{"compound": "In4NbMoS4", "space_group": "P-6m2", "method": "DFT-r2SCAN", "current spin polarisation (positive for majority spin) [%]": 0.0}
{"compound": "MnP", "space_group": "P63/mmc", "method": "DFT-r2SCAN", "current spin polarisation (positive for majority spin) [%]": 0.0, "smallest principal plasma frequency [eV]": 2.79, "maximum plasma frequency over all directions [eV]": 2.93, "ρλ figure of merit [10⁻¹⁶ Ω m²]": 19.6, "best-axis resistivity scaling figure of merit ρ0 × λ [10⁻¹⁶ Ω m²]": 17.6, "ρλ along the worst axis [10⁻¹⁶ Ω m²]": 20.7}
{"compound": "YZnSn", "space_group": "P63/mmc", "method": "DFT-r2SCAN", "current spin polarisation (positive for majority spin) [%]": 0.0, "smallest principal plasma frequency [eV]": 1.71, "maximum plasma frequency over all directions [eV]": 2.43, "ρλ figure of merit [10⁻¹⁶ Ω m²]": 55.9, "best-axis resistivity scaling figure of merit ρ0 × λ [10⁻¹⁶ Ω m²]": 47.9, "ρλ along the worst axis [10⁻¹⁶ Ω m²]": 83.7}
{"compound": "CaCdZn4", "space_group": "P-6m2", "method": "DFT-r2SCAN", "current spin polarisation (positive for majority spin) [%]": 0.0, "smallest principal plasma frequency [eV]": 5.46, "maximum plasma frequency over all directions [eV]": 6.51, "ρλ figure of merit [10⁻¹⁶ Ω m²]": 13.5, "best-axis resistivity scaling figure of merit ρ0 × λ [10⁻¹⁶ Ω m²]": 12.0, "ρλ along the worst axis [10⁻¹⁶ Ω m²]": 14.5}
{"compound": "LiMgIr2", "space_group": "Fm-3m", "method": "DFT-PBE", "current spin polarisation (positive for majority spin) [%]": 0.0}
{"compound": "WPt", "space_group": "Pmma", "method": "DFT-r2SCAN", "current spin polarisation (positive for majority spin) [%]": 0.0}
{"compound": "TaNb2O3", "space_group": "P42/mmc", "method": "DFT-r2SCAN", "current spin polarisation (positive for majority spin) [%]": 0.0, "smallest principal plasma frequency [eV]": 4.83, "maximum plasma frequency over all directions [eV]": 5.06, "ρλ figure of merit [10⁻¹⁶ Ω m²]": 12.4, "best-axis resistivity scaling figure of merit ρ0 × λ [10⁻¹⁶ Ω m²]": 12.1, "ρλ along the worst axis [10⁻¹⁶ Ω m²]": 13.0}
{"compound": "Ta2NbPd2", "space_group": "I4/mmm", "method": "DFT-r2SCAN", "current spin polarisation (positive for majority spin) [%]": 0.0, "smallest principal plasma frequency [eV]": 3.80, "maximum plasma frequency over all directions [eV]": 5.59, "ρλ figure of merit [10⁻¹⁶ Ω m²]": 9.8, "best-axis resistivity scaling figure of merit ρ0 × λ [10⁻¹⁶ Ω m²]": 8.0, "ρλ along the worst axis [10⁻¹⁶ Ω m²]": 17.0}